DFT results

formula  case  functional  remark  result
Si0.5Ge0.5(100) with each Si–Ge dimer capped by OH at Si and H at Ge, alternating sides along the row  etch step (*Ge)2(*GeH)Si(OH) + HF(g) + HF(g) → (*Ge)(*GeH)SiF(OH) + *GeH + HF(g) (HF breaking the Si-Ge back bond, with a second HF as the proton's relay), at the Si that starts bonded to O at 1.66, Ge at 2.39, Ge at 2.39 and Ge at 2.46 Å, whose 2.39 Å bond breaks, 1.22 nm² cell  HSE06-D3(BJ)//r2SCAN+rVV10 with a ωB97M-V cluster correction  not checked against measurements; one random arrangement of the alloy  E_coads (both molecules before reaction, negative when bound) -1.29 eV; relative energy of the separated products (separated reactants = 0) -0.71 eV; ΔE (separated reactants → adsorbed products) -1.01 eV
Ge(110), with one H on each top Ge atom  etch step (*Ge)(*GeH)Ge(OH)2 + H2O(g) + H2O(g) → (*GeH)Ge(OH)3 + *GeH + H2O(g) (H2O breaking the Ge-Ge back bond, with a second H2O as the proton's relay; once the site has reacted with 1 H2O), 1.36 nm² cell  HSE06-D3(BJ)//r2SCAN+rVV10 with a ωB97M-V cluster correction  not checked against measurements  E_coads (both molecules before reaction, negative when bound) -0.97 eV; relative energy of the separated products (separated reactants = 0) -0.45 eV; ΔE (separated reactants → adsorbed products) -0.67 eV; desorption energy E_des of the volatile product 0.22 eV
amorphous Si3N4 slab bearing 4.3 NH2 and 4.3 NH per square nanometer of surface  etch step (*N)2SiF2 + HF(g) + HF(g) → (*N)SiF3 + *NH + HF(g) (HF breaking the Si-N back bond, with a second HF as the proton's relay; once the site has reacted with 1 HF), at the Si that starts bonded to F at 1.59, F at 1.61, N at 1.73 and N at 1.75 Å, whose 1.73 Å bond breaks, 1.16 nm² cell  RPBE//r2SCAN+rVV10  not checked against measurements; a proton is already shared or passed in the adsorbed state; one patch of a glass that a learned potential made; one site of one small amorphous model; the surface is metastable, as it has a lower form  E_coads (both molecules before reaction, negative when bound) -0.89 eV
amorphous SiO2 with a free OH density of 1.4 nm⁻²  etch step (*O)SiF3 + HF(g) + HF(g) → *OH + HF(g) + SiF4(g) (HF breaking the last Si-O back bond, with a second HF as the proton's relay; once the site has reacted with 2 HF), at the Si that starts bonded to F at 1.56, F at 1.57, F at 1.58 and O at 1.59 Å, whose 1.59 Å bond breaks, 1.45 nm² cell  HSE06-D3(BJ)//r2SCAN+rVV10  not checked against measurements; one patch of a glass that a learned potential made; one site of one small amorphous model; the surface is metastable, as it has a lower form  E_coads (both molecules before reaction, negative when bound) -1.15 eV; relative energy of the separated products (separated reactants = 0) 0.04 eV; energy of the separated products relative to the separated reactants for the best site found -0.04 eV; ΔE (separated reactants → adsorbed products) -0.88 eV; energy change on desorption of both gaseous product molecules 0.92 eV
Si(110) surface with each topmost Si atom bonded to one H atom  etch step (*Si)Si(OH)3 + H2O(g) + NH3(g) → *SiH + NH3(g) + Si(OH)4(g) (H2O breaking the last Si-Si back bond, with NH3 as the proton's relay; once the site has reacted with 2 H2O), 1.25 nm² cell  rev-vdW-DF2//r2SCAN+rVV10  not checked against measurements  E_coads (both molecules before reaction, negative when bound) -1.05 eV